1. Cu₂Ga₂STe₃ (C2), [100]–[010] shear strain: +1.8%: DFT (r2SCAN) ΔE vs. the undeformed cell 1.063 meV/atom, tangential stress 0.761 GPa
2. MoSiGe (P3212), +1.5% biaxial strain in the (0001) plane, other dimensions held: DFT (PBEsol) ΔE vs. the undeformed cell 8.465 meV/atom, mean in-plane stress σ_∥ (positive = tensile) 6.194 GPa